Calculated properties

With r2SCAN, we obtain for Ti6CO3N2 (C2/m, No. 12) a reflectivity (450 nm) of 62 %, a reflectivity (550 nm) of 67 %, a reflectivity (633 nm) of 68 % and a reflectivity (650 nm) of 69 %.
With r2SCAN, we obtain for Ti12PtIn3 (P4/mmm) a magnetic moment of 1.0 Bohr magnetons per atom.
Calculations on Y2MgCrO6 (P-1, No. 2) with r2SCAN+U yield an electron effective mass in a direction tilted 3 degrees from the a axis of 1.6 mₑ, an electron effective mass at 9° from the normal to the ac plane of 7.7 mₑ and an electron effective mass along a direction 11° from the reciprocal axis c* of 42 mₑ.
Calculations on CdZn2Te3 (Cc, No. 9) with r2SCAN+rVV10 yield an energy spacing of the two uppermost valence bands of 0.00 eV.
Calculations on Y2Ir12P7 (P-3, No. 147) with r2SCAN yield a bulk modulus of 238 GPa.
Calculations on NiInGa (F-43m) with r2SCAN yield an E_f of -0.2 eV atom⁻¹.
Calculations on ScHfCoCu (F-43m, No. 216) with r2SCAN yield a modulus of elasticity in shear of 56.9 GPa, a Young modulus of 148 GPa, a Poisson's ratio σ of 0.30, a crystal density of 8.86 g/cm^3, a B of 121 GPa and an AU of 0.20.
Calculations on TiCuZnSn (Pmmm, No. 47) with r2SCAN yield a Sn 5s electron count per atom (filled states) of 1.5, a normalized first moment of the occupied Sn 5s projected density of states about EF of -8.23 eV, a Sn 5p electron count per atom (filled states) of 3.4 and a normalized first moment of the occupied Sn 5p projected density of states about EF of -3.72 eV.
Calculations on Ga2TeS2 (Cc, No. 9) with r2SCAN+rVV10 yield a principal component of the electric field gradient at the tellurium site of -24.5 ×10²¹ V/m² and a Te-site field-gradient asymmetry parameter of 0.26.
With r2SCAN, we obtain for EuIr4B4 (P42/n) an elastic stiffness C11 of 312 GPa, an elastic stiffness C12 of 168 GPa, an elastic stiffness C13 of 203 GPa, an elastic stiffness C33 of 384 GPa, an elastic stiffness C44 of 88.1 GPa and an elastic stiffness C66 of 99.9 GPa.
With r2SCAN, we obtain for La3Au2Ga9 (Immm, No. 71) a spectral width of the hyperbolic regime of 0.00 eV and a mean interband ε″ (800–2500 nm) of 41.
With HSE06, we obtain for La2AgF8 (C2/m, No. 12) a calculated VBM–CBM gap of 3.1 eV.
Calculations on ordered VW0.5Mo0.5 (F-43m, No. 216) with r2SCAN yield a V 3d electron count per atom (filled states) of 3.9, a normalized first moment of the occupied V 3d projected density of states about EF of -1.41 eV, a W 5d electron count per atom (filled states) of 5.0, a normalized first moment of the occupied W 5d projected density of states about EF of -2.35 eV, a Mo 4d electron count per atom (filled states) of 5.4 and a normalized first moment of the occupied Mo 4d projected density of states about EF of -2.42 eV.
With r2SCAN, we obtain for Y3RhPt (P21/c) a resistivity–mean free path product along the worst axis of 31.8 ×10⁻¹⁶ Ω m².
With r2SCAN+rVV10, we obtain for C8H12Cl2N6O4 (C2/c, No. 15) a principal component of the electric field gradient at the chlorine site of 33.6 ×10²¹ V/m², a Cl-site field-gradient asymmetry parameter of 0.11, a magnitude of the Cl quadrupole coupling constant of 66.4 MHz and a highest pure quadrupole resonance frequency of chlorine of 33.3 MHz.
With r2SCAN+rVV10, we obtain for C14H2F10N2 (P21/c) an energy spacing of the two uppermost valence bands of 0.00 eV.
With r2SCAN, we obtain for Y2Co2Zn15 (R-3m, No. 166) a magnetic moment of 0.0 Bohr magnetons per atom.
With r2SCAN, we obtain for 119Sn Mössbauer spectroscopy of Y2NiSn (P21/m, No. 11) an isomeric shift of Sn referred to CaSnO3 or SnO2 of 1.79 mm/s, a quadrupolar splitting for Sn of 0.49 mm/s, a principal component of the electric field gradient at the tin site of -5.83 ×10²¹ V/m² and a Sn-site field-gradient asymmetry parameter of 0.29.
With r2SCAN, we obtain for HfNi4Al (F-43m, No. 216) a Ni–Ni nearest-neighbor distance of 2.36 Å, a nearest-neighbour Hf–Ni distance of 2.78 Å and a nearest-neighbour Ni–Al distance of 2.78 Å.
With r2SCAN+U, we obtain for Ba2CeCo2O6 (C2/m, No. 12) a ΔE to next VB (same spin) of 0.19 eV.
Calculations on Ba2Ca3Au4 (P21/c) with r2SCAN yield a principal component of the electric field gradient at the barium site of -4.43 ×10²¹ V/m², a Ba-site field-gradient asymmetry parameter of 0.55, a magnitude of the Ba quadrupole coupling constant of 25.3 MHz and a highest pure quadrupole resonance frequency of barium of 13.2 MHz.
Calculations on C12H10CuIN6 (P-1, No. 2) with r2SCAN+rVV10 yield an electron effective mass along a direction 19° from the reciprocal axis c* of 1.8 mₑ, an electron effective mass in a direction tilted 16 degrees from the a axis of 5.7 mₑ and a conduction-band effective mass at 21° to the b direction of 11 mₑ.
With r2SCAN, we obtain for CaLa3Mg (C2/m, No. 12) a modulus of elasticity in shear of 13.2 GPa, a Young modulus of 33.2 GPa, a Poisson's ratio σ of 0.26, a crystal density of 4.45 g/cm^3, a B of 22.5 GPa and an AU of 1.4.
Calculations on CsCuAlF6 (Pnma, No. 62) with r2SCAN+U yield an E_f of -3.1 eV atom⁻¹.
With r2SCAN+U, we obtain for NiVO4 (Cm, No. 8) a log-log slope of magnetic moment versus volume of -0.10 and a B of 101 GPa.
With r2SCAN+U, we obtain for AgMnF5 (P-1, No. 2) a log-log slope of magnetic moment versus volume of 0.07 and a B of 27.1 GPa.
Calculations on CaZnOSe (Pnma, No. 62) with r2SCAN yield a convex hull distance ΔE_hull of 36 meV per atom, a cohesive energy per atom of 4.23 eV atom⁻¹ and a crystal density of 4.38 g/cm^3.
Calculations on Sc8CTe3Se3 (R-3m, No. 166) with r2SCAN yield a PDOS(EF) of scandium 3d orbitals per eV per atom of Sc of 0.86, a PDOS(EF) of carbon 2p orbitals per eV per atom of C of 0.015, a PDOS(EF) of tellurium 5s orbitals per eV per atom of Te of 0.005, a PDOS(EF) of tellurium 5p orbitals per eV per atom of Te of 0.046 and a PDOS(EF) of selenium 4p orbitals per eV per atom of Se of 0.036.
Calculations on CaInSb (Cmcm, No. 63) with r2SCAN+rVV10 yield an ε1 at 633 nm of 19 and an imaginary part of the relative permittivity at 633 nm of 7.5.
Calculations on Dy2V2O7 (Fd-3m, No. 227) with r2SCAN+U shifted to the HSE06 gap yield an α at 589 nm (direct transitions only) of 0.00 per μm and an ideal solar cell efficiency for a 0.5 μm thick absorber with direct absorption only of 7.1 %.
With r2SCAN shifted to the HSE06 gap, we obtain for RbKLiAlF6 (R-3m, No. 166) a long-wavelength index of refraction of 1.42, a high-frequency dielectric constant of 2.01, a RI at 589 nm of 1.42, a long-wavelength birefringence of 0.002, a Δn at 589 nm of 0.002 and an Abbe value of 130.
With r2SCAN, we obtain for Sr2AuAl (P21/m, No. 11) an elastic stiffness C46 of 0.9 GPa.